DFT results

| crystal | case | theory | remark | ¹⁹F hyperfine A-tensor eigenvalue with the smallest absolute value [MHz] | principal value of A(¹⁹F) with the second-largest magnitude [MHz] | largest-magnitude principal value of the ¹⁹F hyperfine tensor [MHz] | AFC^core(¹⁹F) [MHz] |
|---|---|---|---|---|---|---|---|
| theta-Al2O3 | pair made of F at the O position and F at the O position, charge -1, spin 1/2, on the O site with 3 Al at a mean 1.83 Å and the O site with 3 Al at a mean 1.79 Å, about C1 symmetry, nucleus: F with 3 Al at 1.96 to 2.02 Å and 1 F at 2.14 Å, part of the defect, 1.98 Å from the atom with the most spin | HSE | in a test radical the isotropic part was over 25% off the all-electron value | 146 | 150 | 216 | -11.4 |